First-principles data

Calculations on GaCu4Y [Cmmm, no. 65] with PBEsol yield a phonon-limited resistivity at 300 K of 11.3 μΩ cm. Calculations on Zn2AuZr [F-43m, no. 216] with PBEsol yield a phonon-limited resistivity at 300 K of 37.1 μΩ cm. With r²SCAN, we obtain for Pd2LaSb [R-3m, no. 166] (remark: doubtful) a phonon-limited resistivity at 300 K of 28.2 μΩ cm. With r²SCAN, we obtain for SnNiAuIn [P3m1, no. 156] (under biaxial strain of -0.75% in the (11-20) plane) a phonon-limited resistivity at 300 K of 8.4 μΩ cm. Calculations on NbZrN2 [Pmma, no. 51] with PBEsol yield a phonon-limited resistivity at 300 K of 25.7 μΩ cm. With PBEsol, we obtain for InPt6Sc [P4/mmm, no. 123] a phonon-limited resistivity at 300 K of 16.7 μΩ cm. With PBEsol, we obtain for TiAlB4 [P6/mmm] (2 + 2 superlattice) a phonon-limited resistivity at 300 K of 11.6 μΩ cm. With r²SCAN, we obtain for Al2AgMgSr [Imm2, no. 44] (in the unit cell of SrMgInAl2) a phonon-limited resistivity at 300 K of 16.9 μΩ cm.